Computed values

[r2SCAN+rVV10 with HSE06 band edges] cubic TiN(100)/rock-salt LiF(100) interface, lattice match 2 (remark: this method failed a lab check: a barrier's change between two metals on one substrate): electron injection barrier = 4.65 eV, hole injection barrier = 7.20 eV
[r2SCAN+rVV10 with HSE06 band edges] cubic LiZn(100)/hexagonal AlN(10-10) interface (remark: this method failed a lab check: a barrier's change between two metals on one substrate): electron injection barrier = 2.72 eV, hole injection barrier = 2.92 eV
[r2SCAN+rVV10 with HSE06 band edges] body-centered tetragonal In(001)/tetragonal AgGaS2(110) interface (remark: this method failed a lab check: a barrier's change between two metals on one substrate): electron injection barrier = 0.942 eV, hole injection barrier = 1.33 eV
[r2SCAN+rVV10 with HSE06 band edges] monolayer PtSe2 on V(110) (remark: the sheet didn't stay whole; this method failed a lab check: a barrier's change between two contacts, against spectra): electron injection barrier = 1.66 eV, hole injection barrier = 0.0789 eV
[r2SCAN with HSE06 band edges] MoSi2–Ga2AsSb(110) interface (remark: this method failed a lab check: a barrier's change between two contacts on one III–V crystal; this method failed a lab check: a barrier's change between two nitrides or other such compounds on Si or Ge): electron injection barrier = 0.0856 eV, hole injection barrier = 0.326 eV
[r2SCAN with HSE06 band edges] ScAs–Ge(111) interface (remark: this method failed a lab check: a barrier's change between two nitrides or other such compounds on Si or Ge): electron injection barrier = 0.0846 eV, hole injection barrier = 0.568 eV
[r2SCAN+rVV10 with HSE06 band edges] Fm-3m ThP(100) on F-43m GaSb(100), fit 2 (remark: this method failed a lab check: a barrier's change between two metals on one substrate): electron injection barrier = 0.399 eV, hole injection barrier = 0.215 eV
[r2SCAN+rVV10 with HSE06 band edges] hexagonal Co(0001)/hexagonal BN(0001) interface (remark: this method failed a lab check: a barrier's change between two metals on one substrate): electron injection barrier = 2.41 eV, hole injection barrier = 3.11 eV
[r2SCAN+rVV10 with HSE06 band edges] fcc Au(110)/hexagonal AlN(11-20) interface, lattice match 2 (remark: this method failed a lab check: a barrier's change between two metals on one substrate): electron injection barrier = 3.10 eV, hole injection barrier = 2.54 eV
[r2SCAN+rVV10 with HSE06 band edges] Fe(110) on InTaO4(010) (wolframite structure): electron injection barrier = 1.29 eV
[r2SCAN+rVV10 with HSE06 band edges] rutile IrO2(100)/hexagonal AlN(11-20) interface, lattice match 2 (remark: this method failed a lab check: a barrier's change between two metals on one substrate): electron injection barrier = 3.56 eV, hole injection barrier = 2.08 eV
[r2SCAN+rVV10 with HSE06 band edges] cubic YPt3(110)/orthorhombic Bi2S3(100) interface (remark: this method failed a lab check: a barrier's change between two metals on one substrate): electron injection barrier = 0.150 eV, hole injection barrier = 1.48 eV
[r2SCAN with HSE06 band edges] MoSi2 on ZnS(001) (remark: this method failed a lab check: a barrier's change between two contacts on one III–V crystal; this method failed a lab check: a barrier's change between two nitrides or other such compounds on Si or Ge): electron injection barrier = 1.41 eV, hole injection barrier = 1.94 eV
[r2SCAN+rVV10 with HSE06 band edges] fluorite-type PrH2(111)/cubic Ge(100) interface, lattice match 4 (remark: this method failed a lab check: a barrier's change between two metals on one substrate; 4f levels left out): electron injection barrier = 0.776 eV, hole injection barrier = -0.105 eV
[r2SCAN+rVV10 with HSE06 band edges] monolayer BiOCl on NbS2 (remark: this method failed a lab check: a barrier's change between two contacts, against spectra): electron injection barrier = 1.57 eV, hole injection barrier = 1.97 eV
[r2SCAN+rVV10 with HSE06 band edges] fcc Pt(110)/cubic BP(110) interface (remark: this method failed a lab check: a barrier's change between two metals on one substrate): electron injection barrier = 1.36 eV, hole injection barrier = 0.590 eV